[PET-OMAD-S (machine-learned potential)] InLuP2O8 (space group I-4m2): bulk modulus B = 115 GPa
[PBEsol] CsK2Br3 (space group I4/mmm): bulk modulus B = 14 GPa
[PBEsol] Li2RbSb (space group R-3m): bulk modulus B = 18 GPa
[PET-MAD-S 1.6 (machine-learned potential)] InGa2B2Bi5 (space group R3m): bulk modulus B = 46 GPa
[PBEsol] Ni5Ti (space group Cmmm): bulk modulus B = 220 GPa
[HISS+SOC] SnCdK2Cl6 (space group R-3): bulk modulus B = 28 GPa
[MACE-MPA-0 (machine-learned potential)] AlScBiLaO6 (space group R3): bulk modulus B = 143 GPa
[LDA] NiMo3 (space group Pm-3n): bulk modulus B = 287 GPa
[PBEsol] Cu3PdHf2 (space group P4mm): bulk modulus B = 159 GPa
[PBEsol] ZnCu3W2 (space group P4/mmm): bulk modulus B = 203 GPa
[PBEsol] ordered Mg0.5Cd0.25Zn0.25S (space group P3m1): bulk modulus B = 62 GPa
[MACE-MPA-0 (machine-learned potential)] Pt5Mn (space group P4/mmm) (remark: not the ground state): bulk modulus B = 232 GPa